First-principles data

formula; space group; system; method; result
Ba2LaO3; Immm; (001) surface, 11.5 Å film; r²SCAN; work function Φ 2.66 eV
Ti2CSb; R-3m; boron replacing carbon, 1 in 7; HSE; average DOS within approximately ±0.4 eV of the Fermi level 0.616 states/eV per atom
NaTi5Se8; C2/m; neutral vacancy on the titanium sublattice (site 3 of 3), 28-atom cell, from the pure elements; r²SCAN; E_f 2.31 eV
SrCa2Au3(101) slab; P4/mmm; 6.9 Å film; WC; surface formation energy 1.10 J m-2